First-principles data

| compound | symmetry | system | theory | remark | result |
|---|---|---|---|---|---|
| intermetallic HfTiMoCu | #99 | neutral missing hafnium atom (v_Hf), 32-atom cell | r²SCAN+SOC | - | density of states within about 0.4 eV of the Fermi level 0.887 states/eV per atom |
| intermetallic SrPtCu4 | #187 | - | r2SCAN | - | density of states within about 0.4 eV of the Fermi level 0.279 states/eV per atom |
| intermetallic Ni6ZnAl8 | #148 | neutral oxygen interstitial (O_i), 60-atom cell | r²SCAN+rVV10 | doubtful | density of states within about 0.4 eV of the Fermi level 0.315 states/eV per atom |
| ordered Hf0.75Ti0.25Al2 | #160 | zirconium substituting for hafnium (Zr_Hf) (next to 12 Al, 1 Hf and 3 Ti), 1 in 12 | PBEsol | - | density of states within about 0.4 eV of the Fermi level 0.416 states/eV per atom |
| intermetallic Ta3Sn | #223 | - | BLYP | - | density of states within about 0.4 eV of the Fermi level 1.023 states/eV per atom |
| nickel gallium sulfide (Ni2GaS3) | #9 | - | PBEsol | - | density of states within about 0.4 eV of the Fermi level 0.753 states/eV per atom |
| iron aluminum germanide (Fe2AlGe) | #123 | - | r²SCAN+rVV10 | - | density of states within about 0.4 eV of the Fermi level 0.751 states/eV per atom; spin polarisation near the Fermi level -27.83 %; largest spin moment on one atom 0.164 μB |
| intermetallic MgTi5Ni6 | #12 | - | r2SCAN | - | density of states within about 0.4 eV of the Fermi level 0.929 states/eV per atom |
| intermetallic MnPdCo3Ni3 | #6 | - | PBEsol | - | density of states within about 0.4 eV of the Fermi level 1.234 states/eV per atom; spin polarisation near the Fermi level -33.05 %; largest spin moment on one atom 2.859 μB; energy of mixing from MnPdNi6 and MnPdCo6 in the P-6m2 structure -3.452 meV/atom |
| RhCo | P3m1 | Ag substituting for Rh (site 5 of 7), 4.76% Ag | PBEsol | - | density of states within about 0.4 eV of the Fermi level 1.266 states/eV per atom; spin polarisation near the Fermi level -14.26 %; net spin moment of the cell 40.83 μB; largest spin moment on one atom 1.893 μB |
| titanium tantalum aluminum carbide (TiTa5Al2C4) | #164 | silicon substituting for carbon (Si_C) (next to 3 Ta and 3 Ti), 6.25% Si | r2SCAN | - | density of states within about 0.4 eV of the Fermi level 0.243 states/eV per atom |
| CrCo8 | I4/mmm | - | PBEsol | doubtful | density of states within about 0.4 eV of the Fermi level 1.286 states/eV per atom; spin polarisation near the Fermi level -43.83 %; largest spin moment on one atom 1.660 μB |